Computed values

DFT (LDA) run on rhombohedral LaAlO3, (11-20) in-plane biaxial strain of +3%, no out-of-plane cell relaxation (remark: without LO-TO splitting) finished: highest optical phonon frequency at Γ = 707 cm^-1
DFT-PBEsol run on ZnInGaO4 (R3m) (remark: without LO-TO splitting) finished: highest optical phonon frequency at Γ = 626 cm^-1
DFT (LDA) run on Cr2BiBr2I (Pmm2, #25) (remark: without LO-TO splitting) finished: highest optical phonon frequency at Γ = 262 cm^-1
DFT-PBE run on ordered In0.5Ga0.25Al0.25Sb (Cm, #8) (remark: without LO-TO splitting) finished: highest optical phonon frequency at Γ = 294 cm^-1